First-principles data

Crystal & Space group & System & Method & Result \\
\hline
NaAgCdSeS & P3m1 & uniaxial ε_[11̄00] = +3%, ε_⊥ = 0 & r2SCAN & mean distance to the nearest neighbour 2.696 Å; shortest distance from Ag to its first shell of neighbours 2.557 Å; longest distance from Ag to its first shell of neighbours 3.205 Å \\
TiHf2VO8 & C222 & +2% biaxial strain in the (100) plane, other dimensions held & r2SCAN & mean distance to the nearest neighbour 1.985 Å; shortest distance from V to its first shell of neighbours 1.973 Å; longest distance from V to its first shell of neighbours 1.985 Å \\
Nb-Ir-Ga-Bi compound Nb₂Ir₂GaBi & I4̄2d & constrained to the Nb₂Co₂GaBi lattice & HSE06 & mean distance to the nearest neighbour 2.484 Å; mean distance from the Ir site to its 8 nearest neighbours 2.531 Å \\
TiMnFe4 & F-43m & +3.38% shear strain between [001] and [110] & PBEsol & mean distance to the nearest neighbour 2.433 Å; shortest distance from Mn to its first shell of neighbours 2.695 Å; longest distance from Mn to its first shell of neighbours 2.899 Å \\
Ta-Mn-Ir compound TaMnIr₂ & P4/mmm & magnetic moments in a 120° spiral & PBEsol & mean distance to the nearest neighbour 2.701 Å \\
2H-TaS2 & P63/mmc & +1% biaxial strain in the (0001) plane, other dimensions held & r²SCAN+D3(BJ) & mean distance to the nearest neighbour 2.475 Å; shortest distance from S to its first shell of neighbours 2.475 Å; longest distance from S to its first shell of neighbours 2.475 Å \\
Sr-Zn-Ga-Sn compound Sr₂Zn₄Ga₃Sn & P4̄m2 & +2.4% (110) biaxial strain, out-of-plane dimension fixed & r2SCAN & mean distance to the nearest neighbour 2.780 Å; shortest distance from Sr to its first shell of neighbours 3.364 Å; longest distance from Sr to its first shell of neighbours 3.677 Å \\
Ba₄Hf₃Se₁₀ (barium hafnium selenide) & I4/mmm & constrained to the Ba₄Hf₃S₁₀ lattice & r2SCAN & mean distance to the nearest neighbour 2.679 Å; mean distance from the Se site to its first shell of neighbours 2.518 Å \\
M'-LuTaO₄ & P2/c & +1.5% (010) biaxial strain, out-of-plane dimension fixed & r2SCAN & mean distance to the nearest neighbour 1.985 Å; shortest distance from O to its first shell of neighbours 1.882 Å; longest distance from O to its first shell of neighbours 1.995 Å \\
As₄Te₃ & R3̄m & constrained to the As₄Se₃ lattice & r²SCAN+D3(BJ) & mean distance to the nearest neighbour 2.706 Å; mean distance from the Te site to its first shell of neighbours 2.818 Å \\
Ga4Al3N3As4 & Imm2 & +3% biaxial strain in the (010) plane, other dimensions held & r2SCAN & mean distance to the nearest neighbour 2.227 Å; shortest distance from Ga to its first shell of neighbours 2.064 Å; longest distance from Ga to its first shell of neighbours 2.425 Å \\
Pd₅Ag₂As (palladium silver arsenide) & I4/mmm & -2.25% (110) biaxial strain, out-of-plane dimension fixed & r2SCAN & mean distance to the nearest neighbour 2.664 Å; shortest distance from As to its first shell of neighbours 2.629 Å; longest distance from As to its first shell of neighbours 2.977 Å \\
Ti₅N₄ (titanium nitride) & I4/m & constrained to the Hf₅N₄ lattice & r2SCAN & mean distance to the nearest neighbour 2.057 Å; mean distance from the Ti site to its first shell of neighbours 2.227 Å \\
Al₂SnI₆ (aluminum tin iodide) & R3 & constrained to the Ga₂SnI₆ lattice & HSE06+D3 & mean distance to the nearest neighbour 2.643 Å; mean distance from the Al site to its 4 nearest neighbours 2.569 Å \\
HfTi₃CrC₅ (hafnium titanium chromium carbide) & R3m & -2.25% (0001) biaxial strain, out-of-plane dimension fixed & r2SCAN & mean distance to the nearest neighbour 2.121 Å; shortest distance from Ti to its first shell of neighbours 2.134 Å; longest distance from Ti to its first shell of neighbours 2.143 Å \\
SrPd4O8 & R-3m & on the lattice of SrNi4O8 & r2SCAN & mean distance to the nearest neighbour 2.018 Å; mean distance from the Pd site to its 6 nearest neighbours 2.022 Å \\
V₃Mo₃Si₂ (vanadium molybdenum silicide) & R32 & +3.6% [11̄00]/[0001] shear strain & r2SCAN & mean distance to the nearest neighbour 2.438 Å; shortest distance from Si to its first shell of neighbours 2.596 Å; longest distance from Si to its first shell of neighbours 2.752 Å \\
Fe7Pt & Cmmm & on the lattice of Fe7Ni & PBEsol & mean distance to the nearest neighbour 2.369 Å; mean distance from the Pt site to its 8 nearest neighbours 2.493 Å \\
Mo5Pd & Cmmm & on the lattice of Nb5Pd & r2SCAN & mean distance to the nearest neighbour 2.777 Å; mean distance from the Mo site to its first shell of neighbours 2.987 Å \\
CsRb2AsO4 & I-42m & on the lattice of CsK2AsO4 & HSE06 & mean distance to the nearest neighbour 2.129 Å; mean distance from the Rb site to its 4 nearest neighbours 2.646 Å \\
As₂STe₂ & R3̄m & constrained to the Sc₂STe₂ lattice & r²SCAN+rVV10 & mean distance to the nearest neighbour 2.765 Å; mean distance from the As site to its 6 nearest neighbours 2.769 Å \\
Pd-Sn compound PdSn & Pnma & uniaxial ε_[100] = +1.5%, ε_⊥ = 0 & r2SCAN & mean distance to the nearest neighbour 2.679 Å; shortest distance from Sn to its first shell of neighbours 2.679 Å; longest distance from Sn to its first shell of neighbours 2.828 Å \\
L12 Pt₃Ga & Pm3̄m & +6.75% [110]/[001] shear strain & r2SCAN & mean distance to the nearest neighbour 2.700 Å; shortest distance from Ga to its first shell of neighbours 2.700 Å; longest distance from Ga to its first shell of neighbours 2.832 Å \\
PtSCl₂ & P1̄ & +2.4% (100) biaxial strain, out-of-plane dimension fixed & r²SCAN+rVV10 & mean distance to the nearest neighbour 2.200 Å; shortest distance from Cl to its first shell of neighbours 2.078 Å; longest distance from Cl to its first shell of neighbours 2.401 Å \\
SnS₂ (tin sulfide) & R3̄m & uniaxial ε_[11̄00] = +2.4%, ε_⊥ = 0 & HSE06+D3 & mean distance to the nearest neighbour 2.558 Å; shortest distance from S to its first shell of neighbours 2.558 Å; longest distance from S to its first shell of neighbours 2.591 Å \\
MnAl & P4/mmm & -2.25% uniaxial strain along [001], other dimensions held & PBEsol & mean distance to the nearest neighbour 2.557 Å; shortest distance from Mn to its first shell of neighbours 2.557 Å; longest distance from Mn to its first shell of neighbours 2.726 Å \\
Ba₄As₂S & Fd3̄m & constrained to the Ba₄P₂S lattice & r2SCAN & mean distance to the nearest neighbour 3.129 Å; mean distance from the As site to its 6 nearest neighbours 3.221 Å \\
BaZrO₃ (barium zirconium oxide) & I4/mcm & +6.75% [100]/[001] shear strain & PBEsol & mean distance to the nearest neighbour 2.238 Å; shortest distance from Ba to its first shell of neighbours 2.804 Å; longest distance from Ba to its first shell of neighbours 3.244 Å \\
YSc4N5 & R-3m & +2% uniaxial strain along [1-100], other dimensions held & r2SCAN & mean distance to the nearest neighbour 2.293 Å; shortest distance from Sc to its first shell of neighbours 2.283 Å; longest distance from Sc to its first shell of neighbours 2.313 Å \\
Ba₂NiPtRu₂Ge₄ & P4̄m2 & +2.25% (001) biaxial strain, out-of-plane dimension fixed & r2SCAN & mean distance to the nearest neighbour 2.659 Å; shortest distance from Pt to its first shell of neighbours 2.470 Å; longest distance from Pt to its first shell of neighbours 2.470 Å \\
ZnSnBi2 & Pmmn & +2% uniaxial strain along [001], other dimensions held & r2SCAN & mean distance to the nearest neighbour 3.034 Å; shortest distance from Zn to its first shell of neighbours 3.010 Å; longest distance from Zn to its first shell of neighbours 3.413 Å \\
CsLuZnF6 & P312 & on the lattice of CsScZnF6 & PBEsol & mean distance to the nearest neighbour 2.135 Å; mean distance from the Lu site to its 6 nearest neighbours 2.123 Å \\